crystal; symmetry; case; measured; method; result
cubic nickelous oxide; -; (100) surface plane, NiO termination above NiO, from the bulk band edges; NiO (Fm-3m): electron affinity = 1.8 eV (given as conduction band level); HSE06; electron affinity χ 1.28 eV
hexagonal gallium mononitride; -; substitutional O on the N site adjacent to substitutional S on the N site; -; HSE06; "pair binding energy (O(N)¹⁺ + S(N)¹⁺ -> (O(N)–S(N))²⁺, positive = bound) -0.43 eV; pair binding energy (O(N)¹⁺ + S(N)¹⁺ + 2 e⁻ -> (O(N)–S(N))⁰, positive = bound) -0.24 eV"
orthorhombic MgPd2PtO6; Cmmm; (110) surface plane, O termination above O and MgPd; -; r²SCAN; work function 7.80 eV
trigonal BaCa2Te3; P-3m1; (10-10) surface plane, Ca (out of CaTe) termination above Te (out of CaTe) and BaTe; -; r²SCAN+rVV10; surface relaxation Δz of the outer Ca atoms (relative to the slab center, outward positive) -0.76 Å